F2O5Pa2Rb3 in I4/mmm, tetragonal by DFT (r2SCAN) => Pa magnetic moment 0.40 μB
K3Mn2O8 in R-3m, rhombohedral by r2SCAN+U => Mn magnetic moment 0.49 μB
ordered Ba0.3Sr0.6Ca0.1 in P21/m, monoclinic by DFT (r2SCAN) => Ca magnetic moment -0.07 μB
Br4CrTl2 in I4/mmm, tetragonal by r2SCAN+U+rVV10 => Cr magnetic moment 3.64 μB